Compound & Symmetry & Case & Theory & Remark & Result \\
\hline
TiRu2Si (titanium ruthenium silicide) & - & (110)-oriented slab, ≈15 Å thick, Si → Pb substitution at the outermost Si sites & r²SCAN & - & electron work function 4.1 eV \\
Pd5Au4Bi intermetallic & P4/mmm, #123 & (110) surface plane, 7.1-Å-thick slab & WC & doubtful: it includes the strain energy of another functional's geometry & surface energy 1.2 J/m² \\
Ni7Zn3 intermetallic & C2/m, #12 & (100) surface plane, 12.4-Å-thick slab & PBEsol & - & calculated E_g 0.0 eV \\
Ga3BP4 & Amm2, #38 & - & DD-PBE0 & - & calculated largest spacing between adjacent energy levels near the Fermi level 1.438 eV; calculated occupied-unoccupied gap 1.438 eV \\